At the PET-OMat-S (machine-learned potential) level, HgZnS2 [P3m1] shows a c44 of 22.53 GPa.
At the LDA level, HoB2 [P6/mmm] (+1% biaxial strain in the (0001) plane) shows an average vF of 0.522 10⁵ m/s and a maximum local spin moment of 4.025 μ_B.
According to GGA-PBEsol, Hf2GeSiO8 [Pm] has an average nearest-neighbor distance at the 6-coordinate Hf site of 2.051 Å.
At the SevenNet-0 (machine-learned potential) level, Sc3AlO6 [R3] shows a bulk elastic modulus of 181 GPa.